Simulation summary

Formula, Symmetry, Case, Method, Remark, Change in net magnetic moment per vacancy [μB]
MgMoO6Ra2, Fm-3m, neutral vacancy on the oxygen sublattice (V_O), r2SCAN, unsure, 0.00
Ag2O7Pd2, Fd-3m, neutral vacancy on the oxygen sublattice (V_O), r2SCAN, -, 3.27
Au4Y3Zn2, Amm2, neutral vacancy on the zinc sublattice (V_Zn), r2SCAN, -, 0.00
BeCl12Hf4Zr2, P-1, neutral vacancy on the chlorine sublattice (V_Cl), r²SCAN+rVV10, -, 1